Measurements on unstrained GaAs (zincblende, F-43m) find a hole mass of 0.45 m_e. With PBEsol, we obtain for zinc-blende GaAs [F-43m] (+1.5% shear strain between [110] and [001]) a hole eff. mass (directional harmonic avg.) of 0.065 m_e, an E(ε) − E(0) of 0.881 meV atom⁻¹ and a shear stress σ_s of 0.827 GPa. Calculations on MgSeO [R3] with PBE+D3(BJ) yield a hole eff. mass (directional harmonic avg.) of 1.087 m_e.